[r2SCAN] fluorinated α-Al2O3(1-102), with 8.2 terminal F and 8.2 bridging F per nm², recoil ejection of AlF from the surface, kick along the outward normal to the group AlF as a whole with ligands that it shared with its neighbours, which has 5 Al-O and 2 F-Al bonds to the surface and whose Al lies 3.19 Å below the highest atom, 1.22 nm² cell at 0 K: mean length of its Al-O bonds to the surface (before the kick) = 1.90 Å, mean length of its F-Al bonds to the surface (before the kick) = 1.94 Å, Al-F bond length within the group (before the kick) = 1.94 Å, net charge of the group from Bader analysis before the impulse = 1.61 e, pre-kick Bader charge of the kicked Al = 2.51 e, mean Bader charge on the bonded Al neighbors before the kick = 2.52 e